First-principles data

r2SCAN+rVV10 run on NbP2S6 (space group P1, No. 1) finished: average net Bader charge per Nb atom = 1.87 e, average net Bader charge per P atom = 1.26 e, average net Bader charge per S atom = -0.73 e
r2SCAN+rVV10 run on La2MnSb4 (space group P-4m2) finished: average net Bader charge per La atom = 1.52 e, average net Bader charge per Mn atom = 0.52 e, average net Bader charge per Sb atom = -0.89 e
r2SCAN run on LaPtGa2Al intermetallic (space group Imm2, No. 44) finished: average net Bader charge per La atom = 1.55 e, average net Bader charge per Pt atom = -2.28 e, average net Bader charge per Ga atom = -0.33 e, average net Bader charge per Al atom = 1.40 e
r2SCAN run on NiPd2Ga8 intermetallic (space group C2/m, No. 12) finished: average net Bader charge per Ni atom = -0.59 e, average net Bader charge per Pd atom = -0.80 e, average net Bader charge per Ga atom = 0.27 e
r2SCAN+rVV10 run on ScUTe3 (space group Cmcm) finished: average net Bader charge per Sc atom = 1.67 e, average net Bader charge per U atom = 1.69 e, average net Bader charge per Te atom = -1.12 e
r2SCAN run on HfRh6Ga5 (space group Cmmm) finished: average net Bader charge per Hf atom = 1.74 e, average net Bader charge per Rh atom = -0.77 e, average net Bader charge per Ga atom = 0.57 e
r2SCAN run on SrCa3GeSi3 (space group Pmm2, No. 25) finished: average net Bader charge per Sr atom = 1.28 e, average net Bader charge per Ca atom = 1.34 e, average net Bader charge per Ge atom = -1.38 e, average net Bader charge per Si atom = -1.30 e
r2SCAN+U run on BaYCoMnO5 (space group Cm) finished: average net Bader charge per Ba atom = 1.56 e, average net Bader charge per Y atom = 2.24 e, average net Bader charge per Co atom = 1.34 e, average net Bader charge per Mn atom = 1.66 e, average net Bader charge per O atom = -1.36 e